Simulation summary

At the HSE06 hybrid DFT level, W_i in GaAs (gallium arsenide) (energetically preferred configuration in each charge state) shows a (+1/0) charge transition level above the VBM at -1.5% hydrostatic volume change of 0.924 eV, a (+1/0) charge transition level above the VBM at +1.5% hydrostatic volume change of 0.951 eV, a charge transition level ε(+1/0) relative to the VBM at -2% biaxial strain in the (001) plane, most favorable defect orientation of 0.856 eV, a charge transition level ε(+1/0) relative to the VBM at +2% biaxial strain in the (001) plane, most favorable defect orientation of 0.835 eV, a thermodynamic transition level (+1/0) relative to the valence band maximum, uniaxial stress along [110] giving -1% strain, energetically preferred orientation of 0.881 eV and a thermodynamic transition level (+1/0) relative to the valence band maximum, uniaxial stress along [110] giving +1% strain, energetically preferred orientation of 0.919 eV.
At the HSE06 hybrid DFT level, a vacancy of O next to a vacancy of Sc in cubic Sc2O3 in Ia-3 (in its lowest form at each charge) (remark: the supercell may bias an open shell's anisotropy; its two charges lie on unlike sites or axes; not checked against measurements) shows a (-1/-2) charge transition level above the VBM at -1.5% hydrostatic volume change of 4.678 eV, a (-1/-2) charge transition level above the VBM at +1.5% hydrostatic volume change of 4.633 eV, a charge transition level ε(-1/-2) relative to the VBM at -2% biaxial strain in the (001) plane, most favorable defect orientation of 4.603 eV, a charge transition level ε(-1/-2) relative to the VBM at +2% biaxial strain in the (001) plane, most favorable defect orientation of 4.536 eV, a thermodynamic transition level (-1/-2) relative to the valence band maximum, uniaxial stress along [110] giving -1% strain, energetically preferred orientation of 4.665 eV and a thermodynamic transition level (-1/-2) relative to the valence band maximum, uniaxial stress along [110] giving +1% strain, energetically preferred orientation of 4.644 eV.
According to HSE06 hybrid DFT, Si on La's site next to a vacancy of O in hexagonal La2O3 in P-3m1 (in its lowest form at each charge) (remark: the supercell may bias an open shell's anisotropy; not checked against measurements) has a (+3/+2) charge transition level above the VBM at -1.5% hydrostatic volume change of 3.700 eV, a (+3/+2) charge transition level above the VBM at +1.5% hydrostatic volume change of 3.727 eV, an ε(+3/+2) − E_VBM at -2% biaxial (001) strain of 3.711 eV, a thermodynamic transition level (+3/+2) relative to the valence band maximum, uniaxial stress along [100] giving -1% strain, energetically preferred orientation of 3.691 eV and a thermodynamic transition level (+3/+2) relative to the valence band maximum, uniaxial stress along [100] giving +1% strain, energetically preferred orientation of 3.711 eV.
According to HSE06 hybrid DFT, a nearest-neighbor F_O–V_Mg pair in MgO (magnesium oxide) (energetically preferred configuration in each charge state) (remark: the supercell may bias an open shell's anisotropy; not checked against measurements) has a (0/-1) charge transition level above the VBM at -1.5% hydrostatic volume change of 0.758 eV, a (0/-1) charge transition level above the VBM at +1.5% hydrostatic volume change of 0.738 eV, a charge transition level ε(0/-1) relative to the VBM at -2% biaxial strain in the (001) plane, most favorable defect orientation of 0.735 eV, a charge transition level ε(0/-1) relative to the VBM at +2% biaxial strain in the (001) plane, most favorable defect orientation of 0.730 eV, a thermodynamic transition level (0/-1) relative to the valence band maximum, uniaxial stress along [110] giving -1% strain, energetically preferred orientation of 0.727 eV and a thermodynamic transition level (0/-1) relative to the valence band maximum, uniaxial stress along [110] giving +1% strain, energetically preferred orientation of 0.707 eV.